First-principles data

compound & system & method & remark & result \\
\hline
gas-phase protolysis Rh(C2H4)2Cp + CH3C(O)OH → Rh(CH3C(O)O)(C2H4)2 + CpH & - & transition-state theory with Eckart tunneling on ωB97M-V//ωB97X-D3(BJ) & this method missed its lab check on rates; part of the path wasn't followed, so the barrier may be higher & log10 P_rxn (per collision, T = 100 °C, high-pressure limit) -21.6; log10 P_rxn (per collision, T = 200 °C, high-pressure limit) -18.5; log10 P_rxn (per collision, T = 300 °C, high-pressure limit) -16.4; log10 P_rxn (per collision, T = 400 °C, high-pressure limit) -14.9 \\
H interstitial in amorphous In-Sn-Zn-O (In:Sn:Zn = 3:1:2) & 145-atom supercell, sample 5 & r²SCAN & a learned potential made the glass; the activation energy is too high, to judge by measurements on In-Ga-Zn oxides & long-range migration enthalpy Em from the ground-state site, q = +1 1.24 eV \\